With transition-state theory on rev-vdW-DF2//r2SCAN+rVV10, we obtain for H2 adsorbed on (0001)-oriented AlN (uppermost Al sites ¾ NH2, ¼ NH3) with N-bound MoF5 left by HF elimination between MoF6 and a surface N-H group (supercell area 1.00 nm², p_gas = 10 Pa) (remark: not checked against measurements; the polar slab has an unscreened field; the precursor's own reaction is doubtful; the reference surface relaxed to a lower form) a log10 of the equilibrium fractional coverage by the intact molecule, ignoring reactions (250 °C) of -7.9.
With one-shot HSE06 on r2SCAN+rVV10 orbitals and geometries, we obtain for an isolated slab with 2 metal-atom layers built from bulk ferroelectric Pca21 ZrO2 in the (111) orientation (polarization along c, per 46 Å² cell: 4 H2O on each side, 1 H⁺ removed from the positive side and added to the negative side) (remark: not checked against measurements; some molecules are loosely bound and turn easily; sensitive to the arrangement of H; the k-mesh can miss a band edge) an electron affinity (from the bulk band edge, polarization's positive face) of 1.33 eV and an electron affinity (from the bulk band edge, polarization's negative face) of 0.68 eV.